We ran RPA@PBEsol//r2SCAN+rVV10 on adsorbed H2O on alpha-cristobalite SiO2(101), 4.9 single SiOH/nm² (0.61 intact molecules per nm²) (remark: the same calculation in CCSD(T)-corrected RPA+rSE missed its lab check) and found that its binding energy to the surface (negative if bound) is -0.60 eV.

We ran r2SCAN + T-matrix and Boltzmann transport on gallium-site calcium in GaAs (q = -1, n_def = 1 × 10²⁰ cm⁻³, no scattering by free carriers) (remark: this method missed its lab check on dopants that give free carriers; the defect's scattering is probably a little low) and found that its mean inverse phonon lifetime at 0.5 THz from defect-induced force-constant changes alone is 0.22 ns⁻¹, its mean inverse phonon lifetime at 1 THz from defect-induced force-constant changes alone is 11 ns⁻¹, its mean inverse phonon lifetime at 1.5 THz from defect-induced force-constant changes alone is 83 ns⁻¹, its mean inverse phonon lifetime at 2 THz from defect-induced force-constant changes alone is 99 ns⁻¹, its mean inverse phonon lifetime at 3 THz from defect-induced force-constant changes alone is 58 ns⁻¹ and its mean inverse phonon lifetime at 4 THz from defect-induced force-constant changes alone is 5.0 ns⁻¹.

We ran r2SCAN meta-GGA on the 19 non-hydroxyl O atoms (those within 4 Å of the defect) at an O vacancy holding two H (charge +2; as one H on metal and a hydroxyl; the missing O was bonded to 2 Ga and 1 Zn; nearest metals Ga at 1.8 Å, Ga at 1.9 Å, Zn at 2.5 Å, Zn at 3.9 Å and Ga at 3.9 Å) in amorphous InGaZnO4 (remark: not checked against measurements; a learned potential made the glass; without the cell's charged background, about 0.2 eV higher per unit of positive charge) and found that its average O 1s XPS binding-energy shift (initial-state approximation, referenced to the same atoms without the defect) is 0.08 eV.

When Co replacing Si at the (112)[1-10] STGB in C11b MoSi2 (on the most open Si site of the GB, 1 solute/0.82 nm²) is calculated with r2SCAN meta-GGA (remark: not checked against measurements), the energy change on moving the solute from a substitutional site in bulk MoSi2 to the segregation site is -0.46 eV.

When a two-atom system of uncharged Fe and Ru in free space (pair potential normalized to the Coulomb repulsion of the bare nuclei, lowest electronic state obtained) is calculated with scalar-relativistic r2SCAN (remark: not checked against measurements), the screening function at r = 2 Å is -0.000292.

We ran r2SCAN ΔSCF on r2SCAN+rVV10 geometries on an O atom (in C9H17N2O3Zr; bonded to O and C; one of 2 alike) of the adsorbed product of the step O-Zr(C5H5)(NMe2)2* + O3 → O-Zr(NMe2)2(C5H5O3)* (earlier: ZrCp(NMe2)3 binds at O-H and loses NMe2 as HNMe2) on hydroxylated monoclinic ZrO2 (-111) facet with 4.5 μ-OH groups per nm² (surface coverage 0.75 nm⁻²) (remark: its lab check passed, but had no case like this; the product may have lower forms) and found that its O 1s XPS shift due to initial-state effects, measured from the substrate's own peak is 2.31 eV.

We ran harmonic transition-state theory on rev-vdW-DF2 on the formation of TiCl* and an adsorbed nitrogen atom from TiNCl* on nitrogen/titanium-terminated TiN(100) (remark: this method missed its lab check on barriers) and found that its lg(k_fwd/s⁻¹) at 200 °C is -21.7, its lg(k_fwd/s⁻¹) at 300 °C is -15.7, its lg(k_fwd/s⁻¹) at 400 °C is -11.5 and its log₁₀(k_−1/s⁻¹), reverse step, per site with θ = 1 for each reacting adsorbate, T = 300 °C is 10.1.

We ran HSE06-D3(BJ)//r2SCAN+rVV10 on the reaction [C4H9O3P]H* + MoO2Cl2 → [C4H9O3P]MoOCl2(OH)* at a full inhibitor layer of butylphosphonic acid (bound by BuPO3H2 + OH* → PC4H10O3* + H2O; 5.4 per nm²) on a-Al2O3 with a surface OH coverage of 7.2 per nm² (supercell area of 1.11 nm²) (remark: not checked against measurements; one patch of a glass that a learned potential made; the reference layer relaxed to a lower form; the slab has a lower form) and found that its reaction energy from the separated reactants to the adsorbed products is -0.04 eV.